First-principles data

Q: What does G0W0@ωB97X-D3(BJ)//ωB97X-D3(BJ) give for gaseous NbCl5(NHMe2) (name: pentachloro(dimethylamine)niobium) (remark: not checked against measurements)?
A: The ionization energy of occupied level 19, counted from the highest, degenerate levels grouped is 25.1 eV and the ionization energy of occupied level 20, counted from the highest, degenerate levels grouped is 29.7 eV.